DFT results

WMo2ReS8 (space group No. 25), -1.5% uniaxial strain along [001] | GFN1-xTB (tight binding) (remark: doubtful: the average over energy may be far from the value at the Fermi level itself, and can even change the other way) | DOS near E$_F$ (about ±0.4 eV): 0.234 states/eV per atom
orthorhombic ordered FeAs$_{0.5}$Sb$_{0.5}$ (space group #38), +1% (001) biaxial strain | PBEsol | DOS near E$_F$ (about ±0.4 eV): 0.984 states/eV per atom | spin polarization near E$_F$: -39.34 % | maximum site-projected spin moment: 1.250 Bohr magnetons | strain energy: 2.226 meV atom⁻¹ | avg. in-plane stress (+ = tension): 2.162 GPa
cubic AgCu$_2$Sn (space group #216) | PBEsol | E$_{form}$: 0.1 eV per atom
YSc2InN4 (space group P4mm) | PBEsol (remark: without LO-TO splitting) | ω$_{max}$(Γ): 606 cm-1
ilmenite magnesium metastannate, pressurized to 2.5 GPa | GLLB-SC | reciprocal of the direction-averaged inverse hole effective mass: 2.337 m0
rhombohedral Cu$_4$SnBi$_{10}$ (space group #160), in the Cu$_4$SnSb$_{10}$ lattice | rev-vdW-DF2 | theoretical E$_g$: 0.0 eV
tetragonal CeFeCoGe$_2$ (space group #119), +1% (001) biaxial strain | PBEsol | a-axis lattice constant: 4.038 Å | unit-cell parameter c: 9.808 Å | mass density: 8.311 g/cc | mean distance to the closest neighbouring atom: 2.489 Å | minimum first-shell distance around Ce: 3.134 Å | longest center-to-vertex distance in the Ce coordination polyhedron: 3.176 Å
YNbO4 (space group I-4m2) | r2SCAN | mass density: 4.621 g/cc | mean distance to the closest neighbouring atom: 2.013 Å | a-axis lattice constant: 4.002 Å | unit-cell parameter c: 11.03 Å | Y-site bond length averaged over the 6 nearest neighbours: 2.261 Å; vs experiment: YNbO4 (C2/c): density = 5.52 g/cm³